[LAK with a full core hole on r²SCAN geometries] amorphous phase of In-Ga-Zn-O with 2:2:1 cation stoichiometry, O atom (of a hydroxyl; neighbours Zn at 2.04 Å (which has 5 O), In at 2.23 Å (6 O), In at 2.38 Å (7 O); H at 0.970 Å; 0.97 Å from the defect) at interstitial H (charge +1; as a hydroxyl; nearest metals In at 2.5 Å, In at 2.7 Å, In at 2.7 Å, In at 2.7 Å and Zn at 2.7 Å), 1 eV broadening, energy scale calibrated to ZnO's measured peak (remark: not checked against measurements; a learned potential made the glass; includes a lasting rearrangement of the glass): oxygen K-edge photoabsorption cross section at peak 1 of 2 = 1.28 Mb, σ_abs at O K-edge peak 2 of 2 = 0.58 Mb
[r2SCAN] amorphous phase of In-Ga-Zn-O with 1:4:1 cation stoichiometry, O atom (bonded to 2 Ga and 1 Zn; 3.07 Å from the defect) at an O vacancy holding two H (charge +2; as one H on metal and a hydroxyl; the missing O was bonded to 3 Ga and 1 Zn; nearest metals Ga at 1.8 Å, Ga at 2.0 Å, Ga at 2.4 Å, Zn at 2.7 Å and Ga at 3.5 Å) (remark: such values missed their lab check; a learned potential made the glass): ¹⁷O quadrupole coupling C_Q (eQV_zz/h) = 5.87 MHz, ηQ = 0.45
[harmonic transition-state theory on optB88-vdW//rev-vdW-DF2] fragmentation of adsorbed WOCl4 into adsorbed WCl4 and one oxygen adatom on the Si-terminated (112) face of tetragonal WSi2 with silicon predeposited at an areal density of 14.5 atoms/nm², 1.24 nm² cell (remark: the same calculation in rev-vdW-DF2 missed its lab check on clean surfaces' barriers; the surface itself rearranges; an adsorbed state may be short-lived; the layer rearranges into a lower form than its reference; the barrier may be too high, as the path starts above the reactants' lowest state; the saddle has no imaginary mode on a rigid slab; the search may have missed a lower arrangement of the layer; further bonds break past the saddle): log₁₀(k_−1/s⁻¹), reverse step, per site with θ = 1 for each reacting adsorbate, T = 300 °C = -4.5
[r2SCAN] interstitial O in amorphous In2O3, at a site where it rests at charge 0 as a peroxide ion, with O bonded to In at 2.16 Å, In at 2.22 Å, and O bonded to In at 2.11 Å, In at 2.33 Å, In at 2.53 Å (remark: a learned potential made the glass; not checked against measurements, and a related check on crystals missed; a single hole may be bound too weakly; one site in one model): effective U of the defect = -0.15 eV